Simulation summary

With LDA, we obtain for the (111) surface of C (Fd-3m) (16.4 Å film, hydrogen-capped) an electron affinity of 0.98 eV. Calculations on a (100) slab of In3PAsSb (Imm2) (8.7 Å film) with PBEsol yield an electron affinity of 4.08 eV. Calculations on a (10-10) slab of 2H-zinc(II) selenide (14.0 Å film) with PBE yield an electron affinity of 4.14 eV. In experiments on ZnSe (F-43m), the electron affinity is 4.09 eV (300 K). With PBE+D3(BJ), we obtain for a two-dimensional crystal of Janus PtSSe (P3m1) (2 layers) (remark: doubtful) an electron affinity of 5.32 eV. With HSE06, we obtain for a sheet of ZrSnS4 (P2/m) (1 layer) an electron affinity of 6.05 eV. With PBEsol, we obtain for the (100) surface of Al5P2As3 (I-4m2) (5.9 Å film) an electron affinity of 5.21 eV. With HSE06+D3(BJ), we obtain for a (010) slab of ordered MgSe0.75Te0.25 (Cm) (6.5 Å film) an electron affinity of 2.96 eV. Calculations on a (001) slab of cristobalite-type germania (P4_12_12) (5.5 Å film) with PBE yield an electron affinity of 5.99 eV. Calculations on the (010) surface of Hg3Se2Te (Imm2) (6.8 Å film) with PBE+D3(BJ) yield an electron affinity of 4.51 eV. Calculations on a (110) slab of boron nitride (F-43m) (6.4 Å film) with LDA yield an electron affinity of 4.79 eV. In the lab, BN (cubic, F-43m) shows an electron affinity of -0.3 eV. Calculations on a (11-20) slab of Al5P3N2 (R3m) (5.4 Å film) with PBE yield an electron affinity of 4.58 eV. Calculations on a (010) slab of strontianite (strontium carbonate) (10.3 Å film) with r2SCAN yield an electron affinity of 1.85 eV.